Simulation summary

Q: What does r2SCAN meta-GGA give for the barium nickel phosphide BaNi2P4 (space group #180)?
A: The formation energy is -0.70 eV per atom.

Q: What does r2SCAN meta-GGA give for the potassium zinc telluride K2ZnTe2 (space group #72)?
A: The formation energy is -1.05 eV per atom.

Task: estimate the r2SCAN meta-GGA result for Be2GeCN4 (space group #82).
Answer: formation energy -0.50 eV per atom

Task: estimate the r²SCAN+rVV10 result for K5Bi4SbSe2S8 (space group #166).
Answer: formation energy -0.92 eV per atom

Q: What does r2SCAN meta-GGA give for the W-Pt compound WPt3 (space group #12)?
A: The formation energy is -0.29 eV per atom.

Task: estimate the r2SCAN meta-GGA result for Ni3InC (space group P63/mmc).
Answer: formation energy 0.09 eV per atom

Task: estimate the r²SCAN+U result for Li3NiFeSc3O8 (space group #166).
Answer: formation energy -2.78 eV per atom

Q: What does r2SCAN meta-GGA give for ordered Ga0.5Al0.5BO3 (space group #13)?
A: The formation energy is -2.64 eV per atom.

Q: What does r2SCAN meta-GGA give for orthorhombic Ni4B3?
A: The formation energy is -0.28 eV per atom.
In the lab, Ni4B3 (Pnma) shows a formation enthalpy of -179.1 kJ/mol (orthorhombic, 298 K).

Q: What does r2SCAN meta-GGA give for NbPt12Ga3 (space group P4/mmm)?
A: The formation energy is -0.55 eV per atom.

Q: What does r²SCAN+U+rVV10 give for CuMg(OH)4 (space group #2)?
A: The formation energy is -1.41 eV per atom.

Q: What does r2SCAN meta-GGA give for the scandium tungsten oxide Sc6WO12 (space group #148)?
A: The formation energy is -3.57 eV per atom.
As measured, it has a formation enthalpy of -6577.2 kJ/mol.

Task: estimate the r²SCAN+rVV10 result for the beryllium antimonide BeSb2 (space group #15).
Answer: formation energy 0.01 eV per atom

Q: What does r2SCAN meta-GGA give for the niobium cobalt silicide NbCoSi (space group #62)?
A: The formation energy is -0.69 eV per atom.

Task: estimate the r2SCAN meta-GGA result for the hafnium zirconium thallium carbide Hf2Zr2Tl2C3 (space group #164) (no spin).
Answer: formation energy -0.74 eV per atom

Q: What does HSE06 hybrid DFT give for iridium(III) sulfate (Ir2(SO4)3) (space group #148)?
A: The formation energy is -1.08 eV per atom.